We ran transition-state theory on r²SCAN+rVV10 on the reaction Si-O + CH3OH → Si-OCH3 + H-O of one molecule with one Si-O bond in amorphous Zn₂SiO₄ network (scission of one typical 1.66 Å bond, first shell of attacked Si: 4 O, of departing O: 2 Si + 1 Zn, O-centered angles involving this bond 120° and 121°) (remark: not checked against measurements; a learned potential made the glass; other bonds change too; includes the molecule's move from another atom, where it may react more easily; a higher saddle may lie on the way; no tunnelling or back reaction) and found that its log10(A/s⁻¹) at 25 °C (ZPE term included in A) is 14.2, its log10(A/s⁻¹) at 400 °C (ZPE term included in A) is 13.7 and its log10(A/s⁻¹) at 900 °C (ZPE term included in A) is 13.6. When the reaction C=C + NH3 → C(NH2)-CH of one molecule with one C=C bond in amorphous hydrogenated carbon (a-C:H) containing 36 at.% hydrogen (C₉₆H₅₄ model) (at one 1.35 Å bond picked as typical, with the attacked C bonded to 3 C, and the double bond's other C to 1 H and 2 C at angles of 120° and 124° to the bond) is calculated with transition-state theory on r²SCAN+rVV10 (remark: not checked against measurements; the glass is a bond-switching model; no tunnelling or back reaction), the log10(A/s⁻¹) at 900 °C (ZPE term included in A) is 9.5. We ran transition-state theory on r²SCAN+rVV10 on the reaction Si-C + HCl → Si-Cl + H-C of one molecule with one Si-C bond in amorphous silicon oxycarbide with 9% C and no H (modelled as Si42C10O64) (at one 1.89 Å bond picked as typical, with the attacked Si bonded to 3 O and 1 C, and the leaving C to 4 Si at angles of 107°, 114° and 117° to the bond) (remark: not checked against measurements; the glass is a bond-switching model; rough, as the saddle's unstable mode wasn't resolved; no tunnelling or back reaction) and found that its log10(A/s⁻¹) at 25 °C (ZPE term included in A) is 13.3, its log₁₀ of the elementary-step rate constant in s⁻¹ once the molecule has reached the bond, at 400 °C is -0.3, its base-10 logarithm of the per-bond reaction rate in s⁻¹ under equilibrium with the gas phase (p = 1 bar, T = 400 °C) is -15.7, its log10(A/s⁻¹) at 400 °C (ZPE term included in A) is 13.2, its log₁₀ of the elementary-step rate constant in s⁻¹ once the molecule has reached the bond, at 900 °C is 5.4 and its base-10 logarithm of the per-bond reaction rate in s⁻¹ under equilibrium with the gas phase (p = 1 bar, T = 900 °C) is -6.8. We ran transition-state theory on r²SCAN+rVV10 on the reaction Si-OH + H2S → Si-SH + H2O of one molecule with one Si-OH bond in amorphous SiO2 with one OH group to six Si (modelled as Si36O75H6) (at one 1.62 Å bond picked as typical, with the attacked Si bonded to 4 O, and the leaving O to 1 H and 1 Si at an angle of 114° to the bond) (remark: not checked against measurements; the glass is a bond-switching model; the highest of 2 saddles; no tunnelling or back reaction) and found that its log10(A/s⁻¹) at 900 °C (ZPE term included in A) is 11.6.